DFT results

DFT (r2SCAN) predicts that MoAg intermetallic (space group Cmmm) (strained +2.25% in shear between [010] and [100]) has a lowest optical phonon at the zone centre (negative if imaginary) of 66.06 cm⁻¹.
SevenNet-0 (machine-learned potential) predicts that Ta2CN (space group P-6m2) (+2.4% uniaxial deformation along [0001], cell otherwise fixed) has a lowest optical phonon at the zone centre (negative if imaginary) of 82.04 cm⁻¹.
SevenNet-l3i5 (machine-learned potential) predicts that α′-Ag3In (space group Pm-3m) (+1% biaxial strain in the (110) plane) has a lowest optical phonon at the zone centre (negative if imaginary) of 67.55 cm⁻¹.
Measurements on SiO2 (P3221) find an electronic permittivity of 2.4 (α-quartz). DFT (PBEsol) predicts that alpha-quartz silicon dioxide (space group P3221) has a lowest optical phonon at the zone centre (negative if imaginary) of 121.8 cm⁻¹ and a mean electronic relative permittivity of 2.482.
DFT (r2SCAN) gives WMoN2 (space group Pmm2) a lowest optical phonon at the zone centre (negative if imaginary) of 102.7 cm⁻¹.
DFT (PBEsol) gives ordered Ga0.5Al0.5Bi (space group P-4m2) a lowest optical phonon at the zone centre (negative if imaginary) of 33.75 cm⁻¹.
PET-OMat-S (machine-learned potential) predicts that strontium gallium vanadium nitride (Sr2GaVN4) (space group P4mm) has a lowest optical phonon at the zone centre (negative if imaginary) of -217.6 cm⁻¹.
DFT-LDA gives CdHgTe2 (space group P3m1) (-1% biaxial strain in the (0001) plane) a lowest optical phonon at the zone centre (negative if imaginary) of 22.07 cm⁻¹.
optB88-vdW gives cubic YSn3 (uniaxially strained by -1.2% along [111]) a lowest optical phonon at the zone centre (negative if imaginary) of 66.46 cm⁻¹.
DFT (PBEsol) gives Au4NF (space group P-43m) (at 10 gigapascals) a lowest optical phonon at the zone centre (negative if imaginary) of 16.50 cm⁻¹.
PET-OMat-S (machine-learned potential) gives CdS (space group P63mc) (on the lattice of CdSe) a lowest optical phonon at the zone centre (negative if imaginary) of 48.74 cm⁻¹.
SevenNet-0 (machine-learned potential) gives barium hafnium titanium oxide (BaHfTi2O7) (space group Imma) a lowest optical phonon at the zone centre (negative if imaginary) of -241.7 cm⁻¹.
PET-OMat-S (machine-learned potential) gives Cd2SbCl (space group R-3m) a lowest optical phonon at the zone centre (negative if imaginary) of -55.16 cm⁻¹.
DFT (PBE) gives ScAlN2 (space group P3m1) a lowest optical phonon at the zone centre (negative if imaginary) of 201.8 cm⁻¹, a mean electronic relative permittivity of 5.877, a long-wavelength refractive index (mean over directions) of 2.424 and a birefringence (extraordinary less ordinary index) of -0.010.
MACE-MPA-0 (machine-learned potential) gives La2FeAl8 (space group P4/mmm) a lowest optical phonon at the zone centre (negative if imaginary) of 89.46 cm⁻¹.
PET-OMat-S (machine-learned potential) predicts that Sc2CS (space group P3m1) has a lowest optical phonon at the zone centre (negative if imaginary) of 102.2 cm⁻¹.
SevenNet-l3i5 (machine-learned potential) predicts that a two-dimensional crystal of GeS2 (germanium(IV) sulfide) (biaxially strained in plane by -0.8%) has a lowest optical phonon at the zone centre (negative if imaginary) of 116.2 cm⁻¹.
DFT (r2SCAN) gives CdZnSSe (space group Pmm2) a lowest optical phonon at the zone centre (negative if imaginary) of 61.99 cm⁻¹.
SevenNet-l3i5+D3(BJ) (machine-learned potential) gives InGaPAs (space group Pmm2) a lowest optical phonon at the zone centre (negative if imaginary) of 77.29 cm⁻¹.
DFT-LDA gives GaAlNP (space group P3m1) (-2% biaxial strain in the (0001) plane) a lowest optical phonon at the zone centre (negative if imaginary) of 64.82 cm⁻¹.
DFT (PBEsol) predicts that Ni3Si (trinickel silicide) (space group Pm-3m) (biaxial ε_∥ = +3.6%, (111) plane) has a lowest optical phonon at the zone centre (negative if imaginary) of 163.7 cm⁻¹.
PET-OMat-S (machine-learned potential) gives yttrium cobalt sulfide (YCoS3) (space group Pm-3m) a lowest optical phonon at the zone centre (negative if imaginary) of -194.7 cm⁻¹.
PET-OMat-S (machine-learned potential) gives TaRuCoNi intermetallic (space group F-43m) a lowest optical phonon at the zone centre (negative if imaginary) of 147.8 cm⁻¹.
DFT (PBEsol) predicts that anti-NiAs-type niobium mononitride (biaxial ε_∥ = -1%, (10-10) plane) has a lowest optical phonon at the zone centre (negative if imaginary) of 178.1 cm⁻¹.